When a neutral Ga vacancy (site 1 of 2) in AlGaN2 in P3m1 (32-atom cell, from the pure elements) is calculated with DFT-PBEsol, the formation energy is 7.50 eV. When the (11-20) surface of MgZnSSe in P3m1 (4.1 Å film) is calculated with DFT-PBE, the calculated minimum vertical band gap is 3.083 eV.